Simulation summary

| Compound | Space group | Case | Theory | Result |
|---|---|---|---|---|
| Al1 In1 O6 Y2 | Cm | (100) biaxial strain, ε∥ = -3%, ε⊥ = 0 | PET-MAD-S 1.6 (machine-learned potential) | lowest zone-center optical phonon frequency (negative if imaginary) 89.96 1/cm |
| ordered Zn0.5Hg0.5Te | P3m1 | (11-20) biaxial strain, ε∥ = +3%, ε⊥ = 0 | DFT (r2SCAN) | lowest zone-center optical phonon frequency (negative if imaginary) 20.77 1/cm |
| Ag1 Al1 Ga1 Ru1 | F-43m | - | DFT (PBEsol) | lowest zone-center optical phonon frequency (negative if imaginary) 123.5 1/cm |
| B3 C1 Lu2 | Imm2 | - | DFT (r2SCAN) | lowest zone-center optical phonon frequency (negative if imaginary) 143.6 1/cm |
| Al2 B1 Ga2 Sb5 | R3m | - | DFT (PBEsol) | lowest zone-center optical phonon frequency (negative if imaginary) 34.46 1/cm |
| As1 Hf1 P1 | P4/nmm | - | PET-MAD-S 1.6 (machine-learned potential) | lowest zone-center optical phonon frequency (negative if imaginary) 74.17 1/cm |
| MgHg4STe4 | I-4m2 | - | DFT (PBEsol) | lowest zone-center optical phonon frequency (negative if imaginary) 14.32 1/cm |
| Ge1 Si3 Ti1 Zr1 | C2 | - | DFT (PBEsol) | lowest zone-center optical phonon frequency (negative if imaginary) 133.3 1/cm; electron-phonon coupling constant λ 0.331; electron mean free path at 300 K 10.43 nm |
| Rh1 Sc1 Te1 | F-43m | (001) plane strained biaxially by +1.5% | DFT (r2SCAN) | lowest zone-center optical phonon frequency (negative if imaginary) 160.0 1/cm |
| Se3 W1 | Pm-3m | (001) plane strained biaxially by +1.6% | GFN1-xTB (tight binding) | lowest zone-center optical phonon frequency (negative if imaginary) -52.94 1/cm |
| Al2 Se4 Zn1 | I-42m | (110) plane strained biaxially by +1% | hybrid DFT (HSE06) | lowest zone-center optical phonon frequency (negative if imaginary) 91.02 1/cm |
| chalcopyrite MgGeAs2 | - | 1.5 GPa | hybrid DFT (HSE06) | lowest zone-center optical phonon frequency (negative if imaginary) 72.75 1/cm |
| Au3 Fr1 S2 | P-3m1 | cell parameters taken from FrAg3S2 | DFT (PBEsol) | lowest zone-center optical phonon frequency (negative if imaginary) 29.80 1/cm; mean high-frequency relative permittivity 6.380; orientationally averaged refractive index in the long-wavelength limit 2.526; birefringence (ne − no) -0.827 |
| Cr1 H2 Ti2 | I4/mmm | - | DFT (r2SCAN) | lowest zone-center optical phonon frequency (negative if imaginary) 190.6 1/cm |
| cubic perovskite CsCaBr3 | Pm-3m | -0.5% uniaxial strain parallel to [001] | DFT (PBEsol) | lowest zone-center optical phonon frequency (negative if imaginary) 29.33 1/cm |
| ordered Si0.25Ge0.75O2 | P-4 | - | DFT (PBEsol) | lowest zone-center optical phonon frequency (negative if imaginary) 40.78 1/cm |